Calculated properties

monoclinic sodium cobalt pyrophosphate (space group C2/c, #15) by r2SCAN -> magnetic moment per atom 0.00 μB per atom
rhombohedral CaScSbTe (space group R3m, #160) by PBE -> density ρ 4.77 g cm⁻³, energy relative to competing phases 93 meV per atom, cohesive energy of the solid 3.99 eV/atom, total density of states (TDOS) at EF 0.037 per eV per atom
triclinic BaBeSi2O6 (space group P1, #1) by r2SCAN -> atomic volume 12.2 Å^3/atom
TaW3C (space group P4/nmm) by r2SCAN -> density ρ 17.60 g cm⁻³, energy relative to competing phases -1 meV per atom, cohesive energy of the solid 8.17 eV/atom, total density of states (TDOS) at EF 0.36 per eV per atom
orthorhombic MgMn2Ni3Ge3 (space group Pnma, #62) by r2SCAN -> atomic volume 14.1 Å^3/atom
TlV2O4(IO3)3 (space group Ima2) by HSE06 -> computed energy band gap 2.66 eV
orthorhombic CaIrIn (space group Pnma, #62) by r2SCAN -> compression modulus 90 GPa
Mg2Mn4Fe5Ge9 (space group Cmm2) by r2SCAN -> ΔHf -0.07 eV/atom
rhombohedral NaZn2InS4 (space group R-3m, #166) by HSE06 -> computed energy band gap 3.20 eV
tetragonal LiAlSiSe4 (space group I-4, #82) by r²SCAN+rVV10 -> atomic volume 23.7 Å^3/atom
YCuW2O8 (space group P-1) by r2SCAN -> density ρ 6.97 g cm⁻³, cohesive energy of the solid 6.35 eV/atom
orthorhombic DyAlGe (space group Cmcm, #63) by PBE -> atomic volume 20.4 Å^3/atom
trigonal Co2BeGe2 (space group P-3m1, #164) by r2SCAN -> density ρ 7.54 g cm⁻³, energy relative to competing phases 82 meV per atom, cohesive energy of the solid 4.27 eV/atom, total density of states (TDOS) at EF 0.52 per eV per atom
monoclinic Rb3K2Mn3F12 (space group P2, #3) by r²SCAN+U -> ΔHf -3.01 eV/atom
rhombohedral Ni4CuBeAl2 (space group R-3m, #166), nonmagnetic calculation by r2SCAN -> computed energy band gap 0.00 eV
tetragonal LiAgTe (space group P4/nmm, #129) by r²SCAN+rVV10 -> ΔHf -0.59 eV/atom